At the B3LYP-D4/C-PCM level, the third intermediate in the aqueous cleavage of the Si-O bond of Si(OSi(OH)3)F2-OSi(OH)3 (a cluster model of SiO2) by HF2⁻ (3 further explicit waters, etchant at 1 mol/L, associative path; at this point: adduct) shows a Si-O distance (bond to the leaving group) of 1.952 Å.